Calculated properties

| formula | symmetry | case | functional | remark | result |
|---|---|---|---|---|---|
| monoclinic silver carbonate | - | molybdenum-for-silver substitution (MoAg), sublattice concentration 1/12 | r2SCAN | - | total spin moment ms of the cell 4.917 μ_B |
| Ca2Sc2Sb2P | I4/mmm | - | MACE-MPA-0 (machine-learned potential) | - | volume 27.4 Å^3/atom |
| CaMn2Bi2 | P21/m | (010) surface, 4.0 Å film | PBEsol+SOC | not the ground state | workfunction 4.07 eV |
| Ga4Al4Te3Se5 | P3m1 | - | r2SCAN+D4 | - | computed max. energy gap near EF 0.943 eV; computed E_LUMO − E_HOMO 0.943 eV |
| Rb2VSe5 | C2 | (001) slab, t_film = 4.9 Å | HSE06 | not the ground state | E_vac − E_VBM 4.75 eV |
| YScAu2Ga2 | P-3m1 | - | SevenNet-0 (machine-learned potential) | - | polycrystalline shear modulus in the Voigt-Reuss-Hill approximation 18.51 GPa; E_Hill 51.77 GPa; C11 153.0 GPa; C12 112.4 GPa; C13 63.44 GPa; C33 76.87 GPa |
| ZrPd2O6 | P-31m | (11-20) slab, t_film = 7.6 Å | AM05 | - | E_vac − E_VBM 6.24 eV |
| GaS | R-3m | Ge substituting for Ga, 1 in 14 | LDA | doubtful: the moment doesn't fit the electron count, so bands are partly filled on this k-mesh | total spin moment ms of the cell 0.697 μ_B; max. atomic spin moment ms 0.084 μ_B |